Calculated properties

HSE06 on r2SCAN geometries gives an In atom (bonded to 6 O; 2.76 Å from the defect) at interstitial H (charge +1; as a hydroxyl; nearest metals Zn at 2.2 Å, Zn at 2.4 Å, Zn at 2.6 Å, Zn at 2.7 Å and In at 2.8 Å) in indium zinc oxide (amorphous, 1 In per 5 Zn) (remark: such values missed their lab check, which had only other elements; a learned potential made the glass) a C_Q(¹¹⁵In) of -100 MHz. binary-encounter-Bethe (BEB) theory on G0W0 levels//ωB97X-D3(BJ) gives gaseous WF3(OH) (name: trifluoro(hydroxo)tungsten) (remark: not checked against measurements) a Maxwellian electron-impact ionization rate coefficient at Te = 2 eV of 2.5e-16 m³/s, a Maxwellian electron-impact ionization rate coefficient at Te = 3 eV of 1.7e-15 m³/s, a Maxwellian electron-impact ionization rate coefficient at Te = 5 eV of 1.1e-14 m³/s and a Maxwellian electron-impact ionization rate coefficient at Te = 10 eV of 5.8e-14 m³/s.